Simulation summary

When Br<sub>2</sub>CdCl<sub>2</sub>Tl<sub>2</sub>(101) in I4/mmm, no. 139 is calculated with r2SCAN+rVV10, the specific surface energy is 0.27 J/m². We ran r²SCAN on a neutral vacancy on the Ir sublattice in intermetallic Ac<sub>2</sub>Ir in Pnma, no. 62 and found that its M<sub>tot</sub>(with vacancy) − M<sub>tot</sub>(pristine) is 0.00 μB.